CaLa2Cu4Si4 [Immm], neutral Cu vacancy (4-fold site), 33-atom cell, from the pure elements by MACE-MPA-0 (machine-learned potential) => defect formation energy 1.36 eV
ScMnRh6 [Pmmm], V_Sc^{×}, 32 atoms/cell by HSE06 => net spin moment of the cell 0.009 μB, largest spin moment on one atom 4.257 μB
SrGeP2O8 [C2/c], H_i^{×}, 48 atoms/cell by LDA => net spin moment of the cell 1.001 μB, largest spin moment on one atom 0.381 μB
VSnSe4 [C2/m], two-dimensional crystal, 2 ML by r²SCAN => net moment 0.18 μB per atom